DFT results

According to HSE, a V_O defect in the TiN(001)–m-HfO2(010)–TiN(001) sandwich (2.0 Å from the electrode's outer plane at interface 1, at a site bonded to 3 Hf + 1 Ti, 9.4×10¹³ per cm²) (remark: one site in one model; only its sign was checked against measurements) has a change in n-type Schottky barrier height, ΔSBH_n (positive with rising EWF) of -0.08 eV.
At the GGA-PBEsol level, a Ti vacancy in a stack of amorphous HfO2 between Ti3AlC(001) electrodes (in the electrode's outer plane at interface 1, at a site bonded to 4 Al + 1 C + 1 O, 7.2×10¹³ per cm²) (remark: one site in one model; includes a wider rearrangement of the stack; the oxide holds a little charge at the Fermi level; only its sign was checked against measurements) shows a change in n-type Schottky barrier height, ΔSBH_n (positive with rising EWF) of 0.14 eV.
At the LAK level, an N vacancy in a stack of orthorhombic Hf0.5Zr0.5O2 between TiN(111) electrodes with 5.6 more O per nm² (1.1 Å inside the electrode from interface 1, at a site bonded to 6 Ti, 6.3×10¹³ per cm²) (remark: one site in one model; the oxide holds a little charge at the Fermi level; only its sign was checked against measurements) shows a change in n-type Schottky barrier height, ΔSBH_n (positive with rising EWF) of 0.02 eV.
According to r²SCAN, the N interstitial in an o-phase Hf0.5Zr0.5O2 MIM capacitor (W(001) electrodes) (1.5 Å from the electrode's outer plane at interface 1, 7.5×10¹³ per cm²) (remark: one site in one model; another form of the defect shifts it differently; only its sign was checked against measurements) has a change in n-type Schottky barrier height, ΔSBH_n (positive with rising EWF) of -0.09 eV.
At the HSE level, an extra H atom at an interstitial site in a stack of amorphous Al2O3 between TiN(001) electrodes (1.1 Å from the electrode's outer plane at interface 1, 8.6×10¹³ per cm²) (remark: one site in one model; only its sign was checked against measurements) shows a change in n-type Schottky barrier height, ΔSBH_n (positive with rising EWF) of -0.07 eV.
At the r²SCAN level, La substituting for Al in amorphous Al2O3 sandwiched between Mo(110) electrodes (2.7 Å from the electrode's outer plane at interface 1, at a site bonded to 4 O, 8.9×10¹³ per cm²) (remark: one site in one model; includes a wider rearrangement of the stack; only its sign was checked against measurements) shows a change in n-type Schottky barrier height, ΔSBH_n (positive with rising EWF) of 0.15 eV.
According to HSE, La on Hf's site in a stack of monoclinic HfO2(010) between Pt(111) electrodes (2.3 Å from the electrode's outer plane at interface 1, at a site bonded to 7 O, 9.4×10¹³ per cm²) (remark: one site in one model; includes another atom's leaving its site; run without spin; only its sign was checked against measurements) has a change in n-type Schottky barrier height, ΔSBH_n (positive with rising EWF) of 0.00 eV.
According to GGA-PBEsol, F_i in a stack of amorphous SiO2 between Mo(110) electrodes at 1.8 excess O per square nanometre (2.8 Å inside the electrode from interface 1, 8.9×10¹³ per cm²) (remark: one site in one model; includes a wider rearrangement of the stack; only its sign was checked against measurements) has a change in n-type Schottky barrier height, ΔSBH_n (positive with rising EWF) of -0.07 eV.